Simulation summary

Task: estimate the DFT-r2SCAN result for Cu2ZnTiS2Se2 [C2].
Answer: energy relative to the Fmm2 ordering -0.576 meV per atom

Q: What does DFT-r2SCAN give for Zn2Cd2SeTe3 [Fmm2] (C2 order)?
A: The energy relative to the Fmm2 ordering is -0.028 meV per atom.

Q: What does DFT-HSE06 give for Li2HgSiS2Se2 [Aem2]?
A: The energy relative to the Fmm2 ordering is 4.842 meV per atom.

Task: estimate the DFT (LDA) result for SnHgLi2S2Te2 [Ama2] (remark: doubtful: it includes the strain energy of another functional's geometry).
Answer: energy relative to the Fmm2 ordering 80.48 meV per atom

Task: estimate the PET-MAD-S 1.6 (machine-learned potential) result for HgCu2SiSe2Te2 [C2].
Answer: energy relative to the Fmm2 ordering 21.84 meV per atom

Task: estimate the DFT-HSE06 result for AgHg2InSe2S2 [Cm] (remark: doubtful: it includes the strain energy of another functional's geometry).
Answer: energy relative to the Fmm2 ordering -2.045 meV per atom

Q: What does DFT (LDA) give for SnHgAg2S2Se2 [C2] (remark: doubtful: it includes the strain energy of another functional's geometry)?
A: The energy relative to the Fmm2 ordering is 0.213 meV per atom.

Task: estimate the DFT-PBEsol result for Pb2SeS3 [Pmc21].
Answer: energy relative to the Fmm2 ordering -2.727 meV per atom